- (-311) twin interface in beta-Ga2O3: HSE06 (remark: not checked against measurements) work of separation 2.33 J/m²
- 4H-silicon carbide (space group P63mc), oxygen substitutional on carbon paired with a phosphorus substitutional on carbon, ground-state configuration in each charge state: DD-r²SCAN (remark: the pair may not be bound; not checked against measurements) lowest principal value of the elastic dipole (positive if it expands the crystal) (charge +3, Fermi level at the valence band top) 4.1 eV, middle principal value of the elastic dipole (positive if it expands the crystal) (charge +3, Fermi level at the valence band top) 19.8 eV, highest principal value of the elastic dipole (positive if it expands the crystal) (charge +3, Fermi level at the valence band top) 26.1 eV
- the (30-32) twin boundary in WC-type WC: PBEsol with spin–orbit coupling + Landauer transport (remark: the same calculation in r2SCAN missed its lab check on pure metals' clean boundaries) specific resistance 9.11 fΩ m², mean electron reflection probability 71.7 %, Landauer conductance per area 0.07874 ×10¹⁵ S/m²
- amorphous In-Ga-Zn-O (In:Ga:Zn = 1:3:6), Ga atom (neighbours O at 1.89, 1.90, 1.92 and 1.92 Å; nearest metal Zn at 2.88 Å; 1.65 Å from the defect) at an O vacancy (charge +1; the missing O was bonded to 1 In, 2 Ga and 1 Zn; nearest metals Ga at 1.7 Å, Zn at 1.9 Å, In at 2.5 Å, Ga at 2.7 Å and Ga at 3.0 Å): LAK on r²SCAN geometries (remark: not checked against measurements; a learned potential made the glass; it may ionize in a larger cell; the isotropic part lacks core polarization; this form is never the stable one in HSE06) isotropic ⁶⁹Ga hyperfine coupling 432 MHz, principal ⁶⁹Ga hyperfine value (smallest in size) 414 MHz, principal ⁶⁹Ga hyperfine value (middle in size) 415 MHz, principal ⁶⁹Ga hyperfine value (largest in size) 467 MHz
- alpha-quartz SiO2 (space group P3221), F on O's site next to a vacancy of Si, charge 0, spin 1/2, about C1 symmetry, nucleus: Si with 4 O at 1.61 to 1.62 Å, 3.29 Å from the atom with the most spin: HSE06 (remark: the isotropic part lacks core polarization) isotropic ²⁹Si hyperfine coupling a 0.97 MHz, axial ²⁹Si hyperfine coupling b (A∥ = a + 2b) -0.59 MHz
- Xe + Lu system (two neutral atoms in free space), lowest state found, referenced to the free atoms: scalar-relativistic PBE0 (remark: not checked against measurements) interaction energy (1.5 Å apart) 46.78 eV, interaction energy (1.6 Å apart) 33.09 eV, interaction energy (1.8 Å apart) 16.87 eV, interaction energy (2 Å apart) 8.742 eV, interaction energy (2.2 Å apart) 4.514 eV, interaction energy (2.4 Å apart) 2.348 eV
- amorphous In-Ga oxide (In:Ga = 2:1), In atom (neighbours O at 2.11, 2.13, 2.15, 2.17 and 2.26 Å; nearest metal In at 3.16 Å; 4.7 Å from the defect) at an O vacancy (charge +1; the missing O was bonded to 3 In and 1 Ga; nearest metals In at 1.9 Å, In at 2.1 Å, Ga at 2.2 Å, In at 2.7 Å and Ga at 3.3 Å): HSE06 on r²SCAN geometries (remark: not checked against measurements; a learned potential made the glass; this method's Ga and In couplings were 30 to 70% too small in two measured radicals; the isotropic part lacks core polarization; this form is never the stable one in HSE06) isotropic ¹¹⁵In hyperfine coupling 38.7 MHz, principal ¹¹⁵In hyperfine value (smallest in size) 37.4 MHz, principal ¹¹⁵In hyperfine value (middle in size) 37.5 MHz, principal ¹¹⁵In hyperfine value (largest in size) 41.3 MHz
- dimerized (100) surface of Si0.5Ge0.5 with (2×1) periodicity and one chlorine atom adsorbed on each dimer atom, surface Ge atom (bonded to Cl and 3 Si; 2.1 Å below the surface's top heavy atom): r²SCAN ΔSCF on r²SCAN+rVV10 geometries (remark: one random arrangement of the alloy; a 3p hole stands in for the 3d one) core-level Ge 3d5/2 binding energy (from the vacuum level, calibrated to one measured line) 35.52 eV, core-level Ge 3d5/2 binding-energy shift (relative to the substrate's own line) 0.54 eV, initial-state part of the Ge 3d5/2 shift (relative to the substrate's own line) 0.32 eV, final-state (screening) part of the Ge 3d5/2 shift (relative to the substrate's own line) 0.22 eV
- pristine Mo(110), reaction ZnEt2 → ZnEt* + Et* (ZnEt2 = diethylzinc) at a full inhibitor layer of (dimethylamino)trimethylsilane (bound by SiMe3(NMe2) → SiC5H14N* + ½ H2; 2.0 per nm²), less one molecule per cell,, simulation cell cross-section 1.54 nm²: r²SCAN+rVV10 (remark: not checked against measurements; from a constrained structure, not a true saddle) transition-state energy (relative to the separated reactants) -2.17 eV, shift of the transition-state energy by the inhibitor (inhibited less uninhibited surface, each at its best site) -0.16 eV
- WSi2 (space group I4/mmm), free-standing 1.28 nm diameter [001] nanowire, 75 atoms per repeat, as W25Si50, 300 K, current along the wire: RPBE on rescaled r²SCAN geometries (remark: not checked against measurements) ballistic conductance 9.73 G₀, ballistic conductance per cross-sectional area 0.573 ×10¹⁵ S/m², ratio to the bulk's ballistic conductance per area 4.02, ratio to the bulk's conductivity (at the same constant relaxation time) 2.07
- wurtzite AlN with Y on 16.7% of the cation sites, (0001) film at -1% biaxial strain, one quasi-random Al40Y8N48 cell, single domain: r²SCAN+rVV10 (remark: not checked against measurements) elastic constant C11 328 GPa, elastic constant C12 150 GPa, elastic constant C13 122 GPa, elastic constant C33 309 GPa, elastic constant C44 90 GPa
- polar o-phase (Pca21) Hf0.5Zr0.5O2 (101) film with 8 layers of metal ions and vacuum on both sides, [001] polar axis, Hf and Zr on alternating atomic planes, H2O adsorbed on both surfaces at 2 per 37 Å² each: one-shot HSE06 on r²SCAN+rVV10 orbitals and geometries (remark: not checked against measurements; it may have no barrier to the lower form; sensitive to the arrangement of H; only metastable; the k-mesh can miss a band edge) electron affinity (from the bulk band edge, polarization's positive face) -0.07 eV, electron affinity (from the bulk band edge, polarization's negative face) 2.92 eV
- ligand-exchange pathway from WCl5 + Si2H6 to WHCl4 + SiH3SiH2Cl in the gas phase: PW6B95-D3(BJ)//ωB97X-D3(BJ) (remark: not checked against measurements; strong spin-orbit coupling is left out) reaction enthalpy at 298 K 3.2 kJ/mol
- amorphous HfO2 with 6.7 OH per 100 Å² of surface, dichlorobis(cyclopentadienyl)hafnium adsorbed on a full inhibitor layer of bis(dimethylamino)dimethylsilane (bound by SiMe2(NMe2)2 + H* → SiC4H12N* + C2H7N; 1.7 per nm²), 1.19 nm² supercell, gas pressure 10 Pa: transition-state theory on ωB97M-V//r²SCAN+rVV10 (remark: not checked against measurements; one patch of a glass that a learned potential made; with estimated vibrations) log10 of the equilibrium fractional coverage by the intact molecule, ignoring reactions (250 °C) -7.1
- the gas-phase reaction Ge(allyl)Cl3 → GeCl3 + allyl: r²SCAN-D4//PBE0-D3(BJ) (remark: not checked against measurements) bond dissociation enthalpy at 298 K 226.3 kJ/mol
- gaseous Pd(hfac)2⁺, cation of: bis(hexafluoroacetylacetonato)palladium: ωB97M-V//ωB97X-D3(BJ) ground-state spin multiplicity 2
- amorphous In-Ga-Zn-O (In:Ga:Zn = 2:1:2), O atom (neighbours Ga at 1.82 Å (which has 4 O), Zn at 2.01 Å (4 O), In at 2.08 Å (4 O); 2.77 Å from the defect) at an O vacancy (charge +2; the missing O was bonded to 1 Ga and 3 Zn; nearest metals Ga at 2.1 Å, Zn at 2.2 Å, Zn at 2.3 Å, Zn at 2.7 Å and Zn at 3.2 Å): r²SCAN with half a core hole (remark: such values missed their lab check; a learned potential made the glass; includes a lasting rearrangement of the glass) shift of the onset of the O K-edge absorption (relative to the same atom without the defect) -0.24 eV, shift of the centroid of the O K-edge absorption (relative to the same atom without the defect) 0.08 eV
- H12Si108 model of a-Si:H with 10% H, reaction Si-Si + NH3 → Si-NH2 + H-Si of one molecule with one Si-Si bond, at one 2.45 Å bond picked for a low product, with the attacked Si bonded to 1 H and 3 Si, and the leaving Si to 4 Si at angles of 109°, 119° and 122° to the bond: r²SCAN+rVV10 (remark: a learned potential made the glass; some cells of the glass have a lower form; the highest of 2 saddles; the energy may include a settling of the glass) zero-point correction to the transition-state energy (relative to the free gas and the empty glass) -0.05 eV
- pristine Cu(111), reaction AlMe3 → AlMe2* + Me* (AlMe3 = trimethylaluminium) at a full inhibitor layer of butanethiol (bound by BuSH → C4H9S* + ½ H2; 6.1 per nm²), less one molecule per cell,, simulation cell cross-section 1.48 nm²: optB88-vdW//r²SCAN+rVV10 (remark: not checked against measurements; from a constrained structure, not a true saddle; the top may be a constrained point on the way into the layer) transition-state energy (relative to the separated reactants) 0.11 eV, activation barrier (from the adsorbed state) 0.69 eV, shift of the transition-state energy by the inhibitor (inhibited less uninhibited surface, each at its best site) 0.66 eV
- perovskite SrZrO3, (001) film at +1% biaxial strain, space group Pnma, pseudocubic axes a ≤ b: PBEsol on r²SCAN+rVV10 geometries (remark: not checked against measurements) mean Born effective charge of O along a -2.81 e, mean Born effective charge of O along b -2.81 e, mean Born effective charge of O along c -2.81 e
- gaseous Rh(PH3), name: (phosphine)rhodium: B2GP-PLYP-D3(BJ)//ωB97X-D3(BJ) (remark: not checked against measurements; a ground state's spin is unsure; more diffuse functions might bind the anion more) adiabatic electron affinity 0.32 eV, anion vertical detachment energy 0.32 eV
- non-crystalline Si2N2O, reaction Si-O + NH3 → Si-NH2 + H-O of one molecule with one Si-O bond, lowest value found among bonds of this type: PBE0-D3(BJ) on r²SCAN+rVV10 geometries (remark: the same calculation in r2SCAN+rVV10 missed its lab check on reaction energies; a learned potential made the glass; the attacked bond doesn't fully break) reaction energy (from the free gas and the empty glass, negative if favourable) -0.40 eV
- amorphous Ga-Zn oxide (Ga:Zn = 2:1), O atom (bonded to 2 Ga and 2 Zn; 3.12 Å from the defect) at an O vacancy (charge 0; the missing O was bonded to 1 Ga and 2 Zn; nearest metals Zn at 1.3 Å, Ga at 1.8 Å, Zn at 2.8 Å, Ga at 3.0 Å and Zn at 3.1 Å): HSE06 on r²SCAN geometries (remark: such values missed their lab check; a learned potential made the glass; includes a lasting rearrangement of the glass) quadrupole coupling C_Q of ¹⁷O -2.90 MHz
- Ir(111) with adsorbed MoOCl4 and no other surface species or termination layer, coverage 0.98 per nm², reacted: split into MoOCl3 (on Ir) and Cl (on Ir), 1 Mo-Cl bond opened: vdW-DF2 (remark: the same calculation in r2SCAN+rVV10 missed its lab check; other products may be lower) reactive adsorption energy from the gas (negative if exothermic) -2.07 eV
- the fourth transition state in the aqueous cleavage of the Si-N bond of Si(NH2)2F-NHSiH3 (a cluster model of silicon nitride) by water (helped by acetic acid), 3 further explicit waters, etchant at 1 mol/L, associative path; at this point: Si-N breaks: B3LYP-D4/C-PCM Si-N distance (bond to the leaving group) 2.486 Å, magnitude of the imaginary frequency 119 cm-1
- Ruddlesden-Popper form of Ca2HfO4, (001) film under +2% biaxial strain, Pbca: HSE06 on r²SCAN+rVV10 geometries (remark: not checked against measurements) calculated band gap 5.88 eV
- wurtzite Zn0.67Mg0.33O with Ge on 2.08% of the cation sites and compensating vacancies on 2.08% of the cation sites, stress-free, one quasi-random Zn30Mg16GeO48 cell, lowest unconstrained path found for polarization reversal in 48 formula units: r2SCAN (remark: not checked against measurements) switching barrier 39.8 meV per formula unit
- Cr + Ba system (two neutral atoms in free space), lowest state found, referenced to the free atoms: scalar-relativistic CCSD(T) (remark: not checked against measurements) interaction energy (0.4 Å apart) 3970.5 eV, interaction energy (0.45 Å apart) 2852.2 eV, interaction energy (0.5 Å apart) 2048.5 eV, interaction energy (0.6 Å apart) 1105.3 eV, interaction energy (0.7 Å apart) 649.1 eV, interaction energy (0.8 Å apart) 407.4 eV
- layer of surface-bound SiH on (131)-oriented C54-TiSi2 with silicon–titanium termination (unit cell with a < b < c), cell cross-section 1.11 nm^2: rev-vdW-DF2 work function (0.9 per nm²) 4.62 eV, mean Bader charge per adsorbate (0.9 per nm²) -0.31 e, work function (2.7 per nm²) 4.59 eV, mean Bader charge per adsorbate (2.7 per nm²) -0.28 e, work function (5.4 per nm²) 4.47 eV, mean Bader charge per adsorbate (5.4 per nm²) -0.21 e
- hexagonal lanthanum(III) oxide (space group P-3m1), silver in an interstitial position, in the lowest-lying minimum on its diffusion path: PBEsol (remark: not checked against measurements) relaxation volume (charge +1, Fermi level at the valence band top) 11.6 Å³, relaxation volume (charge +1, Fermi level at the conduction band bottom) 11.9 Å³
- MFM capacitor at V = 0 (film: Pca21 Hf0.5Zr0.5O2 (111), both electrodes: Ru (0001)), 6 cation planes thick, ordered alloy, hcp Ru strained to fit the film, abrupt single-domain model, polarization counted from cubic fluorite, with 1 O removed for each outermost cation at its top interface, polarized toward the top interface: r²SCAN+rVV10 (remark: not checked against measurements) out-of-plane zero-field polarization of the structure in the film's middle (counted from cubic fluorite) 27.3 μC/cm², electric displacement field in the film's middle 26.4 μC/cm², out-of-plane strain in the film's middle (relative to the bulk at the same in-plane lattice) 0.2 %, mean out-of-plane polar cation-anion offset in the bulk 0.17 Å
- amorphous In-Ga-Zn oxide (In:Ga:Zn = 5:1:6), Zn atom (bonded to 4 O; 3.82 Å from the defect) at interstitial H (charge -1; as H on metal; nearest metals Zn at 1.6 Å, In at 2.0 Å, Zn at 3.0 Å, Ga at 3.1 Å and Zn at 3.2 Å): HSE06 on r²SCAN geometries (remark: such values missed their lab check; a learned potential made the glass; usually not the lowest form at this charge; the sign means little, as η is near 1) quadrupole coupling C_Q of ⁶⁷Zn -12.7 MHz